rev-vdW-DF2//r2SCAN+rVV10 predicts that NH3 adsorbed on bare α-Al2O3(0001) (coverage 0.73 per nm², intact) has an adsorption energy, defined as E(adsorbate/surface) − E(surface) − E(free adsorbate) of -1.68 eV.